Computed values

Within HSE06 + spin-orbit coupling, In0.625Ga0.375As/In0.125Al0.6875Ga0.1875As0.5625Sb0.4375 on InP(001) is found to have a conduction-band offset (In0.125Al0.6875Ga0.1875As0.5625Sb0.4375 minus In0.625Ga0.375As) of 1.04 eV, a valence-band offset (In0.625Ga0.375As minus In0.125Al0.6875Ga0.1875As0.5625Sb0.4375) of -0.0646 eV, a calculated band gap Eg of In0.625Ga0.375As of 0.536 eV and a calculated band gap Eg of In0.125Al0.6875Ga0.1875As0.5625Sb0.4375 of 1.51 eV. InGaP2(100) [P-4m2] [zincblende (110)] grown on yttrium scandate (001) [Pnma] was studied in r2SCAN+rVV10 with HSE06 band edges, where its valence-band offset (InGaP2 minus YScO3) equals 2.38 eV and its conduction-band offset (InGaP2 minus YScO3) equals -2.14 eV. YRh6Ge4 (P-6m2) was studied in r2SCAN, where its cell volume per atom equals 15.4 Å³ per atom. Within HSE06, KLaO2 (R-3m) is found to have a calculated minimum vertical gap between the valence and conduction bands of 5.23 eV and a calculated SOC-corrected band gap of 5.15 eV. Within r2SCAN, Be1 O10 Si2 Zn4 (P21, monoclinic) is found to have a density of 4.20 g/cm3, a formation energy with respect to competing phases of 133 meV per atom and a cohesive energy of the solid of 4.87 eV per atom. Within r2SCAN+rVV10, silver(111) [Fm-3m] on top of lead fluoride (111) [Fm-3m], fit 3 (remark: this method failed a lab check: work of separation) is found to have a work of interfacial separation of 0.544 J m-2. Within r2SCAN+rVV10, Fm-3m Cu(111) on Fm-3m K2Te(111) is found to have a minimum atom–atom distance between film and substrate of 2.66 angstrom and an interfacial dipole energy of 3.48 eV. Within r2SCAN+rVV10, titanium(10-11) [P63/mmc] on top of germanium monosulfide (100) [Pnma] is found to have a minimum atom–atom distance between film and substrate of 2.27 angstrom and an interfacial dipole energy of -0.683 eV. Within r2SCAN+rVV10 with HSE06 band edges, Fm-3m CaS(100) on R-3m KErS2(0001) (remark: 4f levels left out) is found to have a valence-band offset (CaS minus KErS2) of -2.78 eV and a conduction-band offset (CaS minus KErS2) of -2.58 eV. ScNi2(100) [Fd-3m] on top of zinc fluoride (100) [P42/mnm] was studied in r2SCAN+rVV10 (remark: this method failed a lab check: work of separation), where its work of interfacial separation equals 2.92 J m-2. Within r2SCAN, strontium on hafnium silicate (remark: a learned potential made the glass) is found to have a vacuum work function of the separated metal slab of 2.57 eV. A (20-21) slab of beta-tridymite SiO2 (P63/mmc, hexagonal) was studied in r2SCAN (remark: may be polar), where its specific surface energy equals 1.63 J m-2. Experiment gives SiO2 (amorphous, fused silica) a mean surface energy of 0.3 J/m² (approximate, solid-vapour). the titanium nitride (100) [Fm-3m]/strontium pyroborate (001) [P21/c] contact was studied in r2SCAN+rVV10 with HSE06 band edges (remark: this method failed a lab check: a barrier's change between two metals on one substrate), where its n-type barrier height equals 1.30 eV and its p-type barrier height equals 4.87 eV. Within r2SCAN+rVV10, P63/mmc V2AlC(0001) on P63/m Si3N4(0001) is found to have a minimum atom–atom distance between film and substrate of 2.08 angstrom and an interfacial dipole energy of 0.273 eV. the aluminum(110) [Fm-3m]/gallium oxide (100) [C2/m] contact, fit 2 was studied in r2SCAN+rVV10 with HSE06 band edges (remark: this method failed a lab check: a barrier's change between two metals on one substrate), where its n-type barrier height equals -0.152 eV and its p-type barrier height equals 4.32 eV. Ta2Nb2P3S (P-6m2) was studied in r2SCAN, where its B0 equals 200 GPa. Within an optimally tuned hybrid (PBE-based), Ge2 O7 Tl2 (P21/c, monoclinic) is found to have a tuned fraction of short-range exact exchange of 23.1 % and a spread of the Wannier function used for tuning of 0.89 Å². hafnium dihydride (101) [I4/mmm] on top of indium antimonide (100) [F-43m] was studied in r2SCAN+rVV10, where its minimum atom–atom distance between film and substrate equals 2.53 angstrom and its interfacial dipole energy equals -0.545 eV. Within HSE06 + spin-orbit coupling, the Cd0.4375Zn0.5625Se/ZnTe0.5Se0.5 heterojunction on a (001) InP substrate is found to have a conduction-band offset (ZnTe0.5Se0.5 minus Cd0.4375Zn0.5625Se) of 0.688 eV, a valence-band offset (Cd0.4375Zn0.5625Se minus ZnTe0.5Se0.5) of -0.527 eV, a calculated band gap Eg of Cd0.4375Zn0.5625Se of 1.78 eV and a calculated band gap Eg of ZnTe0.5Se0.5 of 1.94 eV. the platinum silicide (100) [Pnma]/gallium nitride (10-10) [P63mc] contact was studied in r2SCAN+rVV10 with HSE06 band edges (remark: this method failed a lab check: a barrier's change between two metals on one substrate), where its n-type barrier height equals 1.30 eV and its p-type barrier height equals 1.90 eV. As measured, PtSi on GaN has a Schottky barrier for electrons of 0.8 eV (approximate value). Within r2SCAN+rVV10 with HSE06 band edges, potassium hexafluorosilicate (111) [Fm-3m] grown on platinum tetrafluoride (100) [Fdd2] is found to have a valence-band offset (K2SiF6 minus PtF4) of 1.17 eV and a conduction-band offset (K2SiF6 minus PtF4) of 8.07 eV. Ti4Ta9V5Ge6C12 (P3m1) was studied in r2SCAN, where its ΔHf equals -0.67 eV per atom. the Hg0.625Zn0.375S0.8125Te0.1875/Cd0.9375Zn0.0625S heterojunction on a (001) Cd0.9375Zn0.0625S substrate was studied in HSE06 + spin-orbit coupling, where its conduction-band offset (Cd0.9375Zn0.0625S minus Hg0.625Zn0.375S0.8125Te0.1875) equals 0.499 eV, its valence-band offset (Hg0.625Zn0.375S0.8125Te0.1875 minus Cd0.9375Zn0.0625S) equals 0.767 eV, its calculated band gap Eg of Hg0.625Zn0.375S0.8125Te0.1875 equals 0.883 eV and its calculated band gap Eg of Cd0.9375Zn0.0625S equals 2.15 eV. F-43m CdSe(110) on P-4m2 AlInAs2(100) [zincblende (110)] was studied in r2SCAN+rVV10 with HSE06 band edges, where its valence-band offset (CdSe minus AlInAs2) equals -0.804 eV and its conduction-band offset (CdSe minus AlInAs2) equals -0.812 eV.